an extra Ge atom in organosilicate glass (SiCOH) with CH2 as a quarter of its bridges, Fermi level at mid-gap | HSE06 on r2SCAN geometries (remark: not checked against measurements; the glass is a bond-switching model; no lower charge was tried) | thermodynamically stable charge state: 0.00 e
Ge (Fd-3m), interstitial C at the 30° Shockley partial, Burgers vector 1/6⟨112⟩, line along ⟨110⟩, glide plane (111), core structure: glide set, with its core atoms paired along the line, one defect per 16.1 Å of line | HSE06 on r2SCAN geometries (remark: not checked against measurements; an electronic state is unsure) | equilibrium charge state q at the dislocation core for E<sub>F</sub> = E<sub>VBM</sub> + E<sub>g</sub>/2: -1 e | equilibrium charge state q in the bulk for E<sub>F</sub> = E<sub>VBM</sub> + E<sub>g</sub>/2: 0.00 e | Fermi level above the bulk VBM at which the defect at the core changes between charge states 0 and -1: 0.33 eV | Fermi level above the bulk VBM at which the defect in the bulk changes between charge states +1 and 0: 0.32 eV | Fermi level above the bulk VBM at which the defect in the bulk changes between charge states 0 and -1: 0.70 eV
silicon carbide (SiC) (P6<sub>3</sub>mc), Ta_Si at a 30° Si-core Shockley partial on the (0001) basal plane, 4H polytype, Burgers vector 1/3⟨1-100⟩, line along ⟨11-20⟩, glide plane (0001), core structure: glide set, with its core atoms paired along the line, one defect per 12.3 Å of line | HSE06 on r2SCAN geometries (remark: not checked against measurements) | equilibrium charge state q at the dislocation core for E<sub>F</sub> = E<sub>VBM</sub> + E<sub>g</sub>/2: 1 e | equilibrium charge state q in the bulk for E<sub>F</sub> = E<sub>VBM</sub> + E<sub>g</sub>/2: 1 e | Fermi level above the bulk VBM at which the defect at the core changes between charge states +1 and 0: 2.11 eV | Fermi level above the bulk VBM at which the defect in the bulk changes between charge states +1 and 0: 2.51 eV | Fermi level above the bulk VBM at which the defect in the bulk changes between charge states 0 and -1: 3.13 eV
Ag_i in amorphous HfSiO<sub>4</sub>, Fermi level at mid-gap | r2SCAN (remark: not checked against measurements; a learned potential made the glass) | thermodynamically stable charge state: 1 e
AlAs (F-43m), Cu on Al's site at the Al core of the 90° Shockley partial, Burgers vector 1/6⟨112⟩, line along ⟨110⟩, glide plane (111), core structure: glide set, with the double-period reconstruction, one defect per 16.1 Å of line | HSE06 on r2SCAN geometries (remark: not checked against measurements) | equilibrium charge state q at the dislocation core for E<sub>F</sub> = E<sub>VBM</sub> + E<sub>g</sub>/2: 2 e | equilibrium charge state q in the bulk for E<sub>F</sub> = E<sub>VBM</sub> + E<sub>g</sub>/2: -1 e | Fermi level above the bulk VBM at which the defect in the bulk changes between charge states +1 and 0: 0.08 eV | Fermi level above the bulk VBM at which the defect in the bulk changes between charge states 0 and -1: 0.47 eV | Fermi level above the bulk VBM at which the defect in the bulk changes between charge states -1 and -2: 1.05 eV
Co_i in amorphous HfAl<sub>2</sub>O<sub>5</sub>, Fermi level at mid-gap | PBEsol on r2SCAN geometries (remark: not checked against measurements; a learned potential made the glass) | thermodynamically stable charge state: 2 e
an extra Ag atom in amorphous Ga2O3, Fermi level at mid-gap | r2SCAN+rVV10 on r2SCAN geometries (remark: not checked against measurements; a learned potential made the glass) | thermodynamically stable charge state: 1 e
extra W atom in fluorosilicate glass (SiOF) with 7% F, Fermi level at mid-gap | DD-PBE0 on r2SCAN geometries (remark: not checked against measurements; the glass is a bond-switching model; no lower charge was tried) | thermodynamically stable charge state: 2 e
silicon (Si) (Fd-3m), Ca on an interstitial site at the Shockley partial with a 90° angle between Burgers vector and dislocation line, Burgers vector 1/6⟨112⟩, line along ⟨110⟩, glide plane (111), core structure: glide set, with the single-period reconstruction, one defect per 15.4 Å of line | HSE06 on r2SCAN geometries (remark: not checked against measurements) | equilibrium charge state q at the dislocation core for E<sub>F</sub> = E<sub>VBM</sub> + E<sub>g</sub>/2: 2 e | equilibrium charge state q in the bulk for E<sub>F</sub> = E<sub>VBM</sub> + E<sub>g</sub>/2: 2 e | Fermi level above the bulk VBM at which the defect at the core changes between charge states +2 and +1: 0.80 eV | Fermi level above the bulk VBM at which the defect in the bulk changes between charge states +2 and +1: 0.92 eV
GaSb (F-43m), Si on Ga's site at the Sb core of the 30° Shockley partial, Burgers vector 1/6⟨112⟩, line along ⟨110⟩, glide plane (111), core structure: glide set, with its core atoms paired along the line, one defect per 17.3 Å of line | HSE06 on r2SCAN geometries (remark: not checked against measurements; an electronic state is unsure) | equilibrium charge state q at the dislocation core for E<sub>F</sub> = E<sub>VBM</sub> + E<sub>g</sub>/2: 1 e | equilibrium charge state q in the bulk for E<sub>F</sub> = E<sub>VBM</sub> + E<sub>g</sub>/2: 1 e
an extra Ru atom in amorphous GeO2, Fermi level at mid-gap | DD-PBE0 on r2SCAN geometries (remark: not checked against measurements; a learned potential made the glass; a higher charge may be more stable) | thermodynamically stable charge state: 2 e
AlN (P63mc), N vacancy at the perfect basal screw dislocation, Burgers vector 1/3⟨11-20⟩, line along ⟨11-20⟩, core structure: shuffle set, in the middle of a six-membered ring, one defect per 12.4 Å of line | HSE06 on r2SCAN geometries (remark: not checked against measurements) | equilibrium charge state q at the dislocation core for E<sub>F</sub> = E<sub>VBM</sub> + E<sub>g</sub>/2: 1 e | equilibrium charge state q in the bulk for E<sub>F</sub> = E<sub>VBM</sub> + E<sub>g</sub>/2: 1 e | Fermi level above the bulk VBM at which the defect at the core changes between charge states +3 and +1: 1.70 eV | Fermi level above the bulk VBM at which the defect at the core changes between charge states +1 and 0: 3.45 eV | Fermi level above the bulk VBM at which the defect at the core changes between charge states 0 and -1: 3.74 eV | Fermi level above the bulk VBM at which the defect at the core changes between charge states -1 and -2: 5.09 eV